Simulation summary

## Cu4Sn3Bi in Pmm2, No. 25, Pb on the Bi site (Pb_Bi), 1 in 4
PBEsol results
density of states within about 0.4 eV of the Fermi level: 0.347 states/eV per atom